Simulation summary

Formula	Symmetry	Case	measured	Theory	Remark	Result
calcite-type ScBO3	R-3c	-	a = 4.76, c = 15.3 Å (G0_1 type), density = 3.47 g/cm³ (calcite, X-ray)	DFT (PBE)	-	unit cell dimension a 4.801 angstrom; lattice constant c 15.47 angstrom; calculated density 3.347 g/cc; average nearest-neighbor distance ⟨dNN⟩ 1.540 angstrom; shortest O nearest-neighbour distance 1.388 angstrom; longest O bond length in the first coordination shell 1.388 angstrom
lithium orthothiophosphate (Li3PS4)	I-42m, No. 121	-2% uniaxial strain along [110]	-	DFT (PBEsol)	-	V/N 19.1 Å^3/atom
AgCuCl2	P3m1, No. 156	-	-	AM05	without LO-TO splitting	highest phonon wavenumber at q = 0 (without LO–TO splitting) 248 1/cm
TaVO4	P-42_1m, No. 113	-	-	MACE-MPA-0 (machine-learned potential)	-	compression modulus 199 GPa
hexagonal graphite (carbon)	-	-0.5% biaxial strain in the (0001) plane	-	rev-vdW-DF2	-	strain energy 1.797 meV per atom; average in-plane stress (tensile positive) -6.392 GPa
La3ScO6	P3m1, No. 156	-	-	SevenNet-0 (machine-learned potential)	-	V/N 15.3 Å^3/atom
SiGe	P3m1, No. 156	-1.5% uniaxial strain along [1-100]	-	DFT (PBE)	-	strain energy 2.244 meV per atom; longitudinal stress in uniaxial tension (+) or compression (−) -2.162 GPa
Ga2AlNAs2	I-4m2, No. 119	-	-	DFT (PBEsol)	without LO-TO splitting	highest phonon wavenumber at q = 0 (without LO–TO splitting) 456 1/cm
B4SbAs3	P-43m, No. 215	on the lattice of B4SbP3	-	DFT (PBEsol)	-	calculated minimum direct band gap 0.901 eV
BaSrMn2O6	P-6m2, No. 187	+1.2% uniaxial strain along [1-100]	-	r2SCAN meta-GGA	not the ground state	electron effective mass m* 0.95 m₀
NiNbO4	Immm, No. 71	on the lattice of FeNbO4	-	DFT (PBE)	-	net spin moment 0.01 μ_B/atom
CaZn2O3	P3m1, No. 156	-	-	r2SCAN meta-GGA	-	calculated density 4.432 g/cc; average nearest-neighbor distance ⟨dNN⟩ 2.019 angstrom; unit cell dimension a 3.400 angstrom; lattice constant c 16.38 angstrom; average Ca-site bond length (4 nearest neighbors) 2.187 angstrom
Cd4Se3Te	P3m1, No. 156	-1.5% uniaxial strain along [0001]	-	DFT (PBEsol)	-	V/N 29.4 Å^3/atom
ZrTaSi2	Pmm2, No. 25	on the lattice of TiTaSi2	-	AM05	-	calculated VBM–CBM gap 0.00 eV
MoSeTe	Pmmn, No. 59	-	-	DFT-LDA	doubtful: it includes the strain energy of another functional's geometry	total energy with respect to the Pm-ordered phase -8.594 meV per atom
FeCoPdNi	Pmmm	-	-	DFT (PBEsol)	-	V/N 11.8 Å^3/atom
In3GaSe3S	P3m1	+3% biaxial strain in the (0001) plane	-	PBE+D3(BJ)	-	lowest optical phonon frequency at Γ (imaginary shown as negative) 21.72 1/cm
Ba3HfTi2O9	Cm, No. 8	-	-	DFT (PBEsol)	-	shortest Ba nearest-neighbour distance 2.810 angstrom; longest Ba bond length in the first coordination shell 2.914 angstrom
KAlTe2	Amm2	-	-	PBE+D3(BJ)	-	calculated density 4.269 g/cc; average nearest-neighbor distance ⟨dNN⟩ 2.837 angstrom; unit cell dimension a 3.886 angstrom; b-axis length 3.907 angstrom; lattice constant c 16.46 angstrom; average K-site bond length (5 nearest neighbors) 3.407 angstrom
CuAu-ordered GaAlN2	-	-1.5% uniaxial strain along [001]	-	DFT-LDA	-	V/N 10.6 Å^3/atom
Ga3In3As2Sb4	Cm, No. 8	-	-	DFT (PBEsol)	-	calculated density 5.601 g/cc; average nearest-neighbor distance ⟨dNN⟩ 2.601 angstrom; unit cell dimension a 22.60 angstrom; b-axis length 4.365 angstrom; lattice constant c 7.591 angstrom; β angle of the conventional unit cell 109.5 deg
Ru2CoNiSi8	Cm, No. 8	-1% uniaxial strain along [010]	-	DFT (PBE)	-	near-Fermi-level density of states (DOS, window half-width ≈ 0.4 eV) 0.293 states/eV per atom
BiScAl2O6	R3, No. 146	-	-	HSEsol	-	calculated VBM–CBM gap 4.05 eV
In8P3As5	Pm, No. 6	Pm order with 46% unlike pairs	-	DFT (PBEsol)	-	enthalpy of formation -0.19 eV per atom